* Cu(cyclo[CH2CH2CHCHCH2CHCHCH])(hfac) adsorbed on Al-terminated θ-CuAl2(001), hfac: hexafluoroacetylacetonate: rev-vdW-DF2 (remark: a pose with a barely broken bond is lower; some starts fell apart, so it may be short-lived) Cu-O bond length within the adsorbate 2.16 Å, longest C-F bond length within the adsorbate 1.38 Å